| crystal | space group | system | method | remark | result | experiment |
|---|---|---|---|---|---|---|
| KMgAsCl6 | P312, #149 | using the KMgSbCl6 cell parameters | DFT-r2SCAN | without LO-TO splitting | highest phonon wavenumber at q = 0 (without LO–TO splitting) 289 cm⁻¹ | - |
| MgCdHgTe3 | Imm2 | - | DFT-r2SCAN | - | minimum optical phonon frequency ω_min at the Γ point (imaginary modes negative) 25.41 cm⁻¹; orientation-averaged phonon thermal conductivity at room temperature 1.365 W m-1 K-1; direction-averaged lattice contribution to the thermal conductivity at room temperature with every element isotopically pure 1.379 W m-1 K-1 | - |
| Rb2VCl3F | Immm, #71 | uniaxial [001] strain of +1.6% | DFT-HSE06 | not the ground state | first-shell F bond distance (max.) 2.109 Å; average Poisson strain -0.171 % | - |
| CuInSn | Ima2, #46 | - | DFT-HSE06 | - | formation energy per atom 0.00 eV atom⁻¹ | - |
| BaB2PbO6 | R-3, #148 | +3% equibiaxial strain in (10-10) | DFT-PBEsol | - | low-frequency dielectric constant 13.8 | - |
| Au2CdSiS4 | I-42m, #121 | - | r2SCAN+SOC | - | harmonic mean of the directional hole effective masses 0.248 m_e | - |
| TaMoNb4W6 | I4/mmm, #139 | - | TPSS | - | DOS within ~0.4 eV of EF 0.584 states/eV per atom | - |
| Cs2MoO2S2 | C2/c, #15 | -3.6% equibiaxial strain in (001) | DFT-PBEsol | - | low-frequency dielectric constant 6.3 | - |
| Sr2ZnTe2F2 | P-4m2, #115 | - | DFT-PBEsol | - | formation energy per atom -2.29 eV atom⁻¹ | - |
| Sc2RhZn | Fm-3m, #225 | - | PET-OMAD-S (machine-learned potential) | - | speed of sound (longitudinal, polycrystalline) 5.125 km/s; S-wave velocity of the polycrystalline material 2.549 km/s; θD from elastic constants 331.7 K | - |
| Ti3RhCo2 | P4/mmm | - | DFT-r2SCAN | doubtful | volume per atom 13.8 Å³ per atom | - |
| scheelite-type LuVO4 | - | - | BEEF-vdW | - | formation energy per atom -3.01 eV atom⁻¹ | - |
| Mg2ZrN2 | P-3m1, #164 | - | PET-OMAD-S (machine-learned potential) | - | volume per atom 13.5 Å³ per atom | - |
| RbKHgO2 | I4mm | - | PET-MAD-S 1.6 (machine-learned potential) | - | volume per atom 22.9 Å³ per atom | - |
| ordered Ga0.25Al0.75N | P-43m, #215 | -0.75% equibiaxial strain in (111) | PBEsol on HSE06 bands + spin-orbit coupling | - | directionally averaged electron mobility at room temperature 471.2 cm2/V·s; average in-plane electron mobility at room temperature (strain plane) 462.5 cm2/V·s; μe,⊥(300 K) along the strain-plane normal 488.6 cm2/V·s; mean μp within the strained plane at room temperature 46.73 cm2/V·s | Ga0.25Al0.75N (alloy, P63mc): electron mobility 24 cm²/(V s) (film, 7.3e+18 carriers per cm³, n-type, Si-doped) |
| ZrTa2C | Cmmm, #65 | +1% equibiaxial strain in (001) | DFT-HSE06 | - | volume per atom 16.5 Å³ per atom | - |